Computed values

Task: estimate the PBEsol result for Al6 Au1 Sn1 in P4/mmm, No. 123 (superlattice with 1/1 periodicity).
Answer: volume 17.6 A^3/atom

Q: What does r2SCAN give for Br3 Cs2 I3 V2 in P-3m1, No. 164 (superlattice with 2/2 periodicity) (remark: not the ground state)?
A: The volume is 37.1 A^3/atom.

Task: estimate the MS2 result for Ge2SnSiO8 in P1 (1 + 1 superlattice).
Answer: effective mass of electrons 0.50 mₑ

Task: estimate the LDA result for HfMoCN in P3m1 (1 + 1 superlattice) (remark: doubtful: it includes the strain energy of another functional's geometry).
Answer: heat of formation -0.67 eV/atom

Task: estimate the r²SCAN+SOC result for TaNbCN in Pmm2 (1 + 1 superlattice).
Answer: electronic DOS in a window of about ±0.4 eV centered on the Fermi energy 0.511 states/eV per atom

Q: What does LDA give for Al1 As2 Ga1 In2 P2 in Pmm2, No. 25 (superlattice with 1/1 periodicity)?
A: The hole conductivity effective mass (directional harmonic mean) is 0.131 mₑ.

Q: What does PET-OMat-S (machine-learned potential) give for S4 Se4 Sn2 W1 Zr1 in C2/m, No. 12 (superlattice with 1/1 periodicity)?
A: The bulk modulus K is 30 GPa.

Q: What does PBE give for Hf1 O4 Sn1 in P2_1/c, No. 14?
A: The volume is 12.7 A^3/atom.

Q: What does PBE give for Ni1 Pd1 in P4/nmm, No. 129 (superlattice with 2/2 periodicity)?
A: The heat of formation is 0.01 eV/atom.

Q: What does PBEsol give for an ultrathin sheet of Br2 Fe1 (180°-twisted bilayer, Br-on-Br stacking)?
A: The calculated energy band gap is 0.00 eV.

Q: What does MACE-MPA-0+D3(BJ) (machine-learned potential) give for Cd1 Mg2 Se4 Zn1 in C2/m, No. 12?
A: The volume is 20.3 A^3/atom.

Task: estimate the PBE+D3 result for a sheet of InSe (two layers, turned 180°, Se over Se).
Answer: CBM depth below vacuum 4.50 eV